{"formula": "Mo4 Ta1 Ti1", "sg": "No. 65", "case": "neutral Ta_Ti defect, 36-atom cell, from the pure elements", "xc": "HSE06", "remark": "doubtful: it includes the strain energy of another functional's geometry", "formation energy [eV]": -0.19}
{"formula": "Al3 Ir1 Ti1", "sg": "No. 221", "xc": "r²SCAN", "density of states within about 0.4 eV of the Fermi level [states/eV per atom]": 0.598, "spin polarisation near the Fermi level [%]": 50.60, "largest spin moment on one atom [μB]": 0.950}